Crystal	Space group	Case	Functional	Remark	Result
gas-phase ion-pair formation e⁻ + Ru(dmbd)(CO) → Ru(dmbd)⁻ + CO⁺ + e⁻	-	dmbd: 2,3-dimethylbutadiene	r²SCAN-D4//ωB97X-D3(BJ)	not checked against measurements	thermodynamic energy threshold E_thr at 0 K 16.00 eV
monoclinic (P21/c) Hf0.5Zr0.5O2 with Al on 6.25% of the cation sites, Ga on 6.25% of the cation sites and compensating vacancies on 3.12% of the O sites	-	stress-free, one quasi-random Hf14Zr14Al2Ga2O62 cell	PBEsol	not checked against measurements	shortest axis of the pseudocubic unit cell 5.086 angstrom; intermediate pseudo-cubic cell parameter 5.140 angstrom; maximum pseudocubic lattice parameter 5.276 angstrom
reaction 7 Al(C2H5)3(g) + TiF4(g) → Al3Ti(s) + 4 Al(C2H5)2F(g) + 13 C2H4(g) + 13/2 H2(g)	-	-	CCSD(T) with measured sublimation enthalpies and rev-vdW-DF2's formation energy of the solid	-	reaction enthalpy ΔH at T = 298 K 7.53 eV
N on O's site in a stack of amorphous HfO2 between Pt(111) electrodes	-	0.9 Å from the electrode's outer plane at interface 1, at a site bonded to 2 Hf + 1 Pt, 9.9×10¹³ per cm²	r2SCAN	one site in one model; the defect moves or rebonds away from this site; includes a wider rearrangement of the stack; not checked against measurements	E_f at the electrode's E_F (N2 and O2 molecule references) 3.09 eV
Ge-doped antipolar orthorhombic Pbca HfO2 with 25% of the cation sites occupied by Ge	-	fully relaxed Hf24Ge8O64 supercell, one special quasi-random structure	r2SCAN	not checked against measurements; the monoclinic phase is strongly distorted	ΔE relative to the monoclinic phase 141.8 meV per formula unit
β-silicon nitride	-	carbon-for-nitrogen substitution (C_{N}), N site at Wyckoff position 2c (3-fold axis), q = -1	HSE06	-	minimum principal value of the onsite force-constant tensor Φ_ii of the carbon atom 8.5 eV/Å²; intermediate principal on-site spring constant k_mid of carbon 47.0 eV/Å²; on-site IFC of C (stiffest axis) 47.0 eV/Å²
4H-silicon carbide	-	complex of a carbon interstitial and a phosphorus-for-silicon substitution (C_{i}–P_{Si}), 4H polytype, charge +1, spin 1, on the hexagonal site of Si, about Cs symmetry, nucleus: C with 4 Si at 1.85 to 1.89 Å, 2.73 Å from the atom with the most spin, mean of 2 alike	HSE06	-	isotropic ¹³C hyperfine coupling constant 15.5 MHz; ¹³C anisotropic hyperfine parameter b (A∥ = a + 2b) 1.97 MHz; integrated spin magnetization in the atom's Voronoi volume 0.038 electrons; atomic s spin population ρ_s (PAW sphere) 0.005 electrons; integrated p spin density inside the atomic PAW sphere 0.018 electrons
B13C2	R-3m	-	r²SCAN+rVV10//rev-vdW-DF2	not checked against measurements	formation energy from the elements -0.09 eV/atom
amorphous SiO2 with 4.1×10¹⁴ OH/cm²	-	reaction Ru(tmm)(CO)3 → Ru(tmm)(CO)2* + CO (Ru(tmm)(CO)3 = tricarbonyl(trimethylenemethane)ruthenium) at a full inhibitor layer of (3-aminopropyl)triethoxysilane (bound by APTES + H* → SiC7H18NO2* + C2H6O; 1.4 per nm²), surface cell area 1.45 nm²	optB88-vdW//r²SCAN+rVV10	not checked against measurements; one patch of a glass that a learned potential made; other bonds change too; the slab has a lower form	ΔE_r for forming the adsorbed products from the non-interacting reactants 0.84 eV; ΔE, separated reactants → separated products 0.99 eV
amorphous-phase InGaZnO4	-	O atom (bonded to 1 In, 1 Ga and 2 Zn; 3.27 Å from the defect) at interstitial H (charge -1; as H on metal; nearest metals In at 1.9 Å, In at 1.9 Å, Ga at 2.8 Å, Ga at 2.8 Å and Zn at 3.2 Å)	LAK on r²SCAN geometries	such values missed their lab check; a learned potential made the glass; usually not the lowest form at this charge; includes a lasting rearrangement of the glass	nuclear quadrupole coupling constant C_Q of ¹⁷O 4.37 MHz
gallium nitride	-	complex of a nitrogen vacancy and a calcium-for-gallium substitution (V_{N}–Ca_{Ga}), total spin moment of 1 μB in the +1 charge state and 0 μB in the 0 charge state	DD-r²SCAN	such values missed their lab check	Franck–Condon shift d_FC in charge state +1, from the geometry of charge state 0 0.89 eV; S_HR in charge state +1, from the geometry of charge state 0 39; effective phonon energy ħΩ in charge state +1, along the +1/0 configuration coordinate 20 meV; Franck–Condon shift d_FC in charge state 0, from the geometry of charge state +1 0.98 eV; S_HR in charge state 0, from the geometry of charge state +1 38; effective phonon energy ħΩ in charge state 0, along the +1/0 configuration coordinate 23 meV
diamond cubic Si	Fd-3m	In on Si's site next to a vacancy of Si, in its lowest form at each charge	HSE06	-	ΔE^f (q = 0, hydrostatic, ΔV/V_0 = -1.5%) -118 meV; ΔE^f (q = 0, hydrostatic, ΔV/V_0 = +1.5%) 102 meV; strain-induced change in formation energy of the defect in charge state 0, most favourable orientation, (001) biaxial strain of -2% -304 meV; strain-induced change in formation energy of the defect in charge state 0, most favourable orientation, (001) biaxial strain of +2% 98 meV; ΔE_form (-1% strain, uniaxial stress ∥ [110], q = 0, most stable orientation) -117 meV; ΔE_form (+1% strain, uniaxial stress ∥ [110], q = 0, most stable orientation) -46 meV